Computed values

Formula	Symmetry	Functional	Result
ZrInSb	P4/nmm	r2SCAN+rVV10	electronic density of states N(EF) with SO coupling 0.41 per eV per atom
ordered AgSn0.5Ge0.5S2	Ama2, #40	r2SCAN	average net Bader charge per Ag atom 0.41 e; average net Bader charge per Sn atom 1.12 e; average net Bader charge per Ge atom 1.41 e; average net Bader charge per S atom -0.84 e